Calculations on As on Te's site in Zn5Te4Se [P3m1] with the study of a defect (r2SCAN+rVV10, against HSE06's band edges, with one trapped carrier's self-interaction removed) yield a defect formation enthalpy at mid-gap EF under the growth conditions most favourable to the defect of 0.18 eV.